We ran PBEsol on V2IrNi2Si4 [P3m1, trigonal] (uniaxial [0001] strain of +2%) and found that its net magnetization is 0.2 μB/atom.
When HfV6P4 [P-6m2, hexagonal] is calculated with MACE-MPA-0 (machine-learned potential) (remark: without LO-TO splitting), the maximum zone-center phonon frequency (no LO-TO splitting) is 476 cm^-1.
We ran EAM (force field) on Fe3PdNi12 [P4/mmm, tetragonal] and found that its G_VRH is 67.65 GPa, its VRH Young's modulus is 177.8 GPa, its elastic tensor component C11 is 208.6 GPa, its elastic tensor component C12 is 135.4 GPa, its elastic tensor component C13 is 137.9 GPa and its elastic tensor component C33 is 193.3 GPa.
When CaZrSiGeO7 [P1] is calculated with HSE06, the calculated band gap E_g is 6.5 eV.
We ran PBEsol on TiSi2O6 [C2, monoclinic] (uniaxial [010] strain of +2.4%) and found that its calculated direct gap E_g,dir is 4.382 eV.
When KBaAs [F-43m, cubic] is calculated with LDA, the average volume per atom is 37 A^3/atom.
We ran PBEsol on BaNiSn2 [Cmcm, orthorhombic] and found that its N(E) within ~0.2 eV of E_F is 0.600 states/eV per atom, its G_VRH is 32.09 GPa, its VRH Young's modulus is 82.04 GPa, its ν_VRH is 0.278, its longitudinal wave speed c_L in a polycrystal is 3.832 km s⁻¹ and its polycrystalline transverse sound velocity is 2.124 km s⁻¹.
When Ni4SnSb [P4mm, tetragonal] is calculated with PBEsol, the crystal density is 9.397 g/cm³, the average nearest-neighbor distance is 2.502 Å, the a is 3.721 Å, the cell length c is 6.066 Å and the Ni-site bond distance averaged over the first neighbor shell is 2.574 Å.
When Mo5Cu [C2/m] is calculated with HSE06 (remark: doubtful: it includes the strain energy of another functional's geometry), the E_f is 0.4 eV/atom.
When LaAlP2O6 [R-3m] is calculated with HSE06, the calculated direct gap E_g,dir is 4.412 eV.
When Ni5In [Cmmm, orthorhombic] (ISPIN = 1) is calculated with PBEsol, the N(E) within ~0.4 eV of E_F is 1.660 states/eV per atom and the E − E(FM start) is 4.48 meV per Ni atom.
When Cu6BiSn [P-6m2, hexagonal] is calculated with r2SCAN, the calculated band gap E_g is 0.0 eV.